Calculations on TaRhSr2O6 in I4/m, #87 with DFT-r2SCAN yield a zz component of the Ta electric-field-gradient tensor in its principal axis system of 1.94 ×10²¹ V/m², an EFG asymmetry parameter η at the Ta site of 0.00, a Ta NQCC (absolute value) of 148 MHz and a highest NQR transition frequency for Ta of 31.8 MHz.

With r2SCAN+rVV10, we obtain for SbTe2Se6 in C2/m a zz component of the Sb electric-field-gradient tensor in its principal axis system of 2.10 ×10²¹ V/m², an EFG asymmetry parameter η at the Sb site of 0.72, a Sb NQCC (absolute value) of 27.5 MHz, a highest NQR transition frequency for Sb of 7.63 MHz, a zz component of the Te electric-field-gradient tensor in its principal axis system of 3.33 ×10²¹ V/m² and an EFG asymmetry parameter η at the Te site of 0.20.

With DFT-r2SCAN, we obtain for W2VNb in Immm, #71 a zz component of the Nb electric-field-gradient tensor in its principal axis system of -3.72 ×10²¹ V/m², an EFG asymmetry parameter η at the Nb site of 0.00, a Nb NQCC (absolute value) of 28.8 MHz, a highest NQR transition frequency for Nb of 4.80 MHz, a zz component of the V electric-field-gradient tensor in its principal axis system of 1.88 ×10²¹ V/m² and an EFG asymmetry parameter η at the V site of 0.51.

Calculations on RhV15 in Pm-3m, #221 with DFT-r2SCAN yield a zz component of the Rh electric-field-gradient tensor in its principal axis system of 0.00 ×10²¹ V/m².

Calculations on Ca4Ag2N in I41/amd with DFT-r2SCAN yield a zz component of the Ag electric-field-gradient tensor in its principal axis system of 2.65 ×10²¹ V/m², an EFG asymmetry parameter η at the Ag site of 0.70, a zz component of the N electric-field-gradient tensor in its principal axis system of -0.04 ×10²¹ V/m², an EFG asymmetry parameter η at the N site of 0.00, a N NQCC (absolute value) of 0.021 MHz and a highest NQR transition frequency for N of 0.016 MHz.

Calculations on Y5Si3H in P63/mcm, #193 with DFT-r2SCAN yield a zz component of the Si electric-field-gradient tensor in its principal axis system of 2.78 ×10²¹ V/m², an EFG asymmetry parameter η at the Si site of 0.12, a zz component of the H electric-field-gradient tensor in its principal axis system of 0.07 ×10²¹ V/m², an EFG asymmetry parameter η at the H site of 0.00, a H NQCC (absolute value) of 0.0048 MHz and a highest NQR transition frequency for H of 0.0036 MHz.

With DFT-r2SCAN, we obtain for RuFe4V5 in P4/mmm, #123 a zz component of the Ru electric-field-gradient tensor in its principal axis system of 1.51 ×10²¹ V/m², an EFG asymmetry parameter η at the Ru site of 0.00, a Ru NQCC (absolute value) of 16.8 MHz and a highest NQR transition frequency for Ru of 5.05 MHz.

With DFT-r2SCAN, we obtain for CeBi2Cu2O4S2 in I4/mmm a zz component of the Bi electric-field-gradient tensor in its principal axis system of -12.2 ×10²¹ V/m², an EFG asymmetry parameter η at the Bi site of 0.04, a Bi NQCC (absolute value) of 124 MHz, a highest NQR transition frequency for Bi of 20.7 MHz, a zz component of the Cu electric-field-gradient tensor in its principal axis system of 0.82 ×10²¹ V/m² and an EFG asymmetry parameter η at the Cu site of 0.14.

With DFT-r2SCAN, we obtain for Au5Ag2Cu4 in C2/m, #12 a zz component of the Ag electric-field-gradient tensor in its principal axis system of -2.18 ×10²¹ V/m² and an EFG asymmetry parameter η at the Ag site of 0.38.

With DFT-r2SCAN, we obtain for SnZnZr6 in Pm-3, #200 a zz component of the Zr electric-field-gradient tensor in its principal axis system of 10.0 ×10²¹ V/m², an EFG asymmetry parameter η at the Zr site of 0.18, a Zr NQCC (absolute value) of 42.7 MHz, a highest NQR transition frequency for Zr of 12.7 MHz, a zz component of the Zn electric-field-gradient tensor in its principal axis system of 0.00 ×10²¹ V/m² and a zz component of the Sn electric-field-gradient tensor in its principal axis system of 0.00 ×10²¹ V/m².

Calculations on YZr2Rh3 in P4/mmm with DFT-r2SCAN yield a zz component of the Y electric-field-gradient tensor in its principal axis system of -6.40 ×10²¹ V/m², an EFG asymmetry parameter η at the Y site of 0.00, a zz component of the Zr electric-field-gradient tensor in its principal axis system of 0.56 ×10²¹ V/m², an EFG asymmetry parameter η at the Zr site of 0.00, a Zr NQCC (absolute value) of 2.40 MHz and a highest NQR transition frequency for Zr of 0.721 MHz.

Calculations on Ir2BaGeAs in I4mm, #107 with DFT-r2SCAN yield a zz component of the Ba electric-field-gradient tensor in its principal axis system of -9.74 ×10²¹ V/m², an EFG asymmetry parameter η at the Ba site of 0.00, a Ba NQCC (absolute value) of 55.6 MHz, a highest NQR transition frequency for Ba of 27.8 MHz, a zz component of the Ge electric-field-gradient tensor in its principal axis system of -2.36 ×10²¹ V/m² and an EFG asymmetry parameter η at the Ge site of 0.00.

Calculations on FeBO3 in P63/mmc, #194 with r2SCAN+U yield a zz component of the Fe electric-field-gradient tensor in its principal axis system of -1.15 ×10²¹ V/m², an EFG asymmetry parameter η at the Fe site of 0.04, a zz component of the B electric-field-gradient tensor in its principal axis system of 2.89 ×10²¹ V/m², an EFG asymmetry parameter η at the B site of 0.01, a B NQCC (absolute value) of 2.84 MHz and a highest NQR transition frequency for B of 1.42 MHz.

Calculations on AuZr3S in Cmcm, #63 with DFT-r2SCAN yield a zz component of the S electric-field-gradient tensor in its principal axis system of 1.19 ×10²¹ V/m², an EFG asymmetry parameter η at the S site of 0.32, a S NQCC (absolute value) of 1.99 MHz and a highest NQR transition frequency for S of 1.01 MHz.

Calculations on AuBa5P in P21/m, #11 with r2SCAN+rVV10 yield a zz component of the P electric-field-gradient tensor in its principal axis system of 0.78 ×10²¹ V/m² and an EFG asymmetry parameter η at the P site of 1.

Calculations on Mn3AgO8 in C2/m, #12 with r2SCAN+U yield a zz component of the Ag electric-field-gradient tensor in its principal axis system of 3.48 ×10²¹ V/m² and an EFG asymmetry parameter η at the Ag site of 0.29.

Calculations on Cr2CoSe3S in Cm, #8 with DFT-r2SCAN yield a zz component of the Co electric-field-gradient tensor in its principal axis system of 6.77 ×10²¹ V/m², an EFG asymmetry parameter η at the Co site of 0.85, a Co NQCC (absolute value) of 68.8 MHz, a highest NQR transition frequency for Co of 13.6 MHz, a zz component of the S electric-field-gradient tensor in its principal axis system of 2.67 ×10²¹ V/m² and an EFG asymmetry parameter η at the S site of 0.50.

With r2SCAN+rVV10, we obtain for BiCrSe2 in R-3m a zz component of the Bi electric-field-gradient tensor in its principal axis system of 57.2 ×10²¹ V/m², an EFG asymmetry parameter η at the Bi site of 0.00, a Bi NQCC (absolute value) of 583 MHz, a highest NQR transition frequency for Bi of 97.2 MHz, a zz component of the Cr electric-field-gradient tensor in its principal axis system of 1.10 ×10²¹ V/m² and an EFG asymmetry parameter η at the Cr site of 0.00.

With r2SCAN+rVV10, we obtain for AlLiRb2As2 in Ibam, #72 a zz component of the Rb electric-field-gradient tensor in its principal axis system of -1.37 ×10²¹ V/m², an EFG asymmetry parameter η at the Rb site of 0.00, a Rb NQCC (absolute value) of 4.42 MHz, a highest NQR transition frequency for Rb of 2.21 MHz, a zz component of the Li electric-field-gradient tensor in its principal axis system of 0.12 ×10²¹ V/m² and an EFG asymmetry parameter η at the Li site of 0.13.

Calculations on BaLa3Ru in C2/m with DFT-r2SCAN yield a zz component of the Ba electric-field-gradient tensor in its principal axis system of -2.58 ×10²¹ V/m², an EFG asymmetry parameter η at the Ba site of 0.02, a Ba NQCC (absolute value) of 14.7 MHz, a highest NQR transition frequency for Ba of 7.36 MHz, a zz component of the Ru electric-field-gradient tensor in its principal axis system of 7.32 ×10²¹ V/m² and an EFG asymmetry parameter η at the Ru site of 0.85.

Calculations on Pd2YLa in P21/m, #11 with DFT-r2SCAN yield a zz component of the La electric-field-gradient tensor in its principal axis system of 5.62 ×10²¹ V/m², an EFG asymmetry parameter η at the La site of 0.52, a La NQCC (absolute value) of 28.0 MHz, a highest NQR transition frequency for La of 5.82 MHz, a zz component of the Y electric-field-gradient tensor in its principal axis system of 2.52 ×10²¹ V/m² and an EFG asymmetry parameter η at the Y site of 0.98.

With DFT-r2SCAN, we obtain for TmCr4Al8 in I4/mmm a zz component of the Cr electric-field-gradient tensor in its principal axis system of -3.28 ×10²¹ V/m², an EFG asymmetry parameter η at the Cr site of 0.14, a Cr NQCC (absolute value) of 11.9 MHz and a highest NQR transition frequency for Cr of 5.96 MHz.

With r2SCAN+rVV10, we obtain for Th2CoBr2 in C2/m, #12 a zz component of the Co electric-field-gradient tensor in its principal axis system of -12.2 ×10²¹ V/m², an EFG asymmetry parameter η at the Co site of 0.64, a Co NQCC (absolute value) of 124 MHz, a highest NQR transition frequency for Co of 25.4 MHz, a zz component of the Th electric-field-gradient tensor in its principal axis system of -23.9 ×10²¹ V/m² and an EFG asymmetry parameter η at the Th site of 0.73.

Calculations on Sc6Ge2PS3 in C2/m with DFT-r2SCAN yield a zz component of the Ge electric-field-gradient tensor in its principal axis system of -1.33 ×10²¹ V/m², an EFG asymmetry parameter η at the Ge site of 0.53, a Ge NQCC (absolute value) of 6.32 MHz, a highest NQR transition frequency for Ge of 1.03 MHz, a zz component of the P electric-field-gradient tensor in its principal axis system of -0.35 ×10²¹ V/m² and an EFG asymmetry parameter η at the P site of 0.97.